DFT results

Task: estimate the LAK on r2SCAN geometries result for an O atom (bonded to 2 In and 1 Zn; 2.98 Å from the defect) at interstitial H (charge -1; as H on metal; nearest metals In at 1.9 Å, In at 2.3 Å, Ga at 3.2 Å, In at 3.2 Å and In at 3.3 Å) in low-density amorphous InGaZnO₄ (5.53 g/cm³) (remark: such values missed their lab check; a learned potential made the glass; usually not the lowest form at this charge).
Answer: ¹⁷O quadrupolar coupling constant C_Q -2.51 MHz